Calculated properties

ZrSeTe (space group C2/m), +1.6% uniaxial strain along [100]; r²SCAN+rVV10 (remark: without LO-TO splitting); top zone-centre optical mode: 237 cm-1
AgNaBeSiSe4 (space group I-4), uniaxially strained by -2.4% along [110], zero transverse strain; r2SCAN (remark: without LO-TO splitting); top zone-centre optical mode: 506 cm-1
rock-salt lead selenide; PBEsol (remark: without LO-TO splitting); top zone-centre optical mode: 52 cm-1; vs expt.: zone-centre TO phonon 44 cm⁻¹ (300 K)
Li2AgAsS4 (space group I-42m), +1.5% biaxial strain in the (100) plane; r2SCAN (remark: without LO-TO splitting); top zone-centre optical mode: 392 cm-1
GaB3PAs3 (space group Cm); PET-OMat-S (machine-learned potential) (remark: without LO-TO splitting); top zone-centre optical mode: 702 cm-1
Ag3ScAs2O8 (space group C2/m), P = 4 GPa; HSE06 (remark: without LO-TO splitting); top zone-centre optical mode: 892 cm-1
calcium iron silver oxide (Ca2FeAgO6) (space group R-3), same cell size and shape as Sr2FeAgO6; PBEsol (remark: without LO-TO splitting); top zone-centre optical mode: 557 cm-1
iron monoboride (space group Cmcm), shear strain of +6.75% between the [100] and [001] directions; PBEsol (remark: without LO-TO splitting); top zone-centre optical mode: 773 cm-1
InAu2ZnAl (space group P3m1); PBEsol (remark: without LO-TO splitting); top zone-centre optical mode: 264 cm-1
GeSbSe3 (space group R-3), uniaxial strain ∥ [1-100]: +0.5%; r²SCAN+D3(BJ) (remark: without LO-TO splitting); top zone-centre optical mode: 322 cm-1
MgZn3S2Se2 (space group P3m1), on the lattice of CdZn3S2Se2; r2SCAN (remark: without LO-TO splitting); top zone-centre optical mode: 345 cm-1
zirconium indium nitride (Zr2InN) (space group R-3m); PBEsol (remark: without LO-TO splitting); top zone-centre optical mode: 526 cm-1
intermetallic V2TaSn (space group Cmcm), (001) plane strained biaxially by -1.5%; r2SCAN (remark: without LO-TO splitting); top zone-centre optical mode: 305 cm-1
Ba2SrCl6 (space group P-62m), +4.5% shear strain between [1-100] and [0001]; PBEsol (remark: without LO-TO splitting); top zone-centre optical mode: 228 cm-1
KInO2 (space group R3m); r2SCAN (remark: without LO-TO splitting); top zone-centre optical mode: 487 cm-1
Ag2GeS2Te (space group Cmc2_1), shear strain of +3% between the [010] and [001] directions; PET-MAD-S 1.6 (machine-learned potential) (remark: without LO-TO splitting); top zone-centre optical mode: 377 cm-1
SiTe2 (space group P21/c); rVV10 (remark: without LO-TO splitting); top zone-centre optical mode: 365 cm-1
cesium yttrium sulfide (CsYS2) (space group R-3m); r2SCAN (remark: without LO-TO splitting); top zone-centre optical mode: 273 cm-1
ZnCu2GeTe3S (space group Cm), uniaxial strain ∥ [010]: +3.6%; r2SCAN (remark: without LO-TO splitting); top zone-centre optical mode: 300 cm-1
Al3AgAs2Te2 (space group P-4m2); PBEsol (remark: without LO-TO splitting); top zone-centre optical mode: 368 cm-1
Cs3ZnF6 (space group P-1); PBEsol (remark: without LO-TO splitting); top zone-centre optical mode: 414 cm-1
Ga2AsSb (space group R-3m); PBEsol (remark: without LO-TO splitting); top zone-centre optical mode: 156 cm-1
La2Ba2O2S3 (space group C2/m), same cell size and shape as Sr2La2O2S3; PBEsol (remark: without LO-TO splitting); top zone-centre optical mode: 510 cm-1
ordered In0.2Ga0.6Al0.2As0.4Sb0.6 (space group Cm), P = 1.5 GPa; HSE06 (remark: without LO-TO splitting); top zone-centre optical mode: 340 cm-1